According to r²SCAN+rVV10, CuMgCl4 [P21/c] has a CB effective mass m_n* within the layers of 28 m_0, an electron density-of-states effective mass of 16 m_0, a CB effective density of states at 300 K of 1.6e+21 cm⁻³, a splitting between the lowest CB and the next like-spin CB of 0.00 eV, an effective mass of holes of 3.5 m_0 and a m_h* (∥ layers) of 2.4 m_0.
According to r²SCAN+rVV10, Au2Rb3Sb2Tl [Pm] has a 6p orbital population per Tl atom (occupied states) of 1.4, a 5s orbital population per Sb atom (occupied states) of 1.7, a Sb 5s-band center vs. VBM (occupied states) of -8.96 eV, a 5p orbital population per Sb atom (occupied states) of 4.1 and a Sb 5p-band center vs. VBM (occupied states) of -1.99 eV.
At the r²SCAN level, N3PuY2 [C2/m] shows a magnitude of the Pu spin magnetic moment with spin-orbit coupling of 3.84 μ_B.
At the HSE06 level, GeN4SrY2 [Cmcm] shows a calculated minimum direct energy gap of 2.21 eV and a calculated electronic band gap E_g with SOC included of 2.11 eV.
According to r²SCAN, Zr8Fe2Zn [C2/m] has a zz component of the Fe electric-field-gradient tensor in its principal axis system of 3.73 ×10²¹ V/m², an electric field gradient asymmetry η at the iron nucleus of 0.81, a zz component of the Zn electric-field-gradient tensor in its principal axis system of 2.12 ×10²¹ V/m², an electric field gradient asymmetry η at the zinc nucleus of 0.69, an abs(C_Q) for Zn of 6.26 MHz and a position of the highest-frequency peak in the zinc NQR spectrum of 1.74 MHz.
At the r²SCAN level, AgZr2 [Cmcm] shows a zz component of the Ag electric-field-gradient tensor in its principal axis system of 2.61 ×10²¹ V/m² and an electric field gradient asymmetry η at the silver nucleus of 0.58.
According to r²SCAN shifted to the HSE06 gap + SOC, BiRbS4Si [P2_1/c] has a calculated absorption onset energy minus bandgap of 0.15 eV, a direct absorption edge (α = 10 μm⁻¹) of 2.63 eV, an α at 589 nm (direct transitions only) of 0.00 per μm and a photovoltaic efficiency limit of a 0.5 μm film from direct optical transitions of 13.1 %.
At the r²SCAN level, Al6IrSr [P4/mmm] shows a g(E_F) of 0.32 per eV per atom.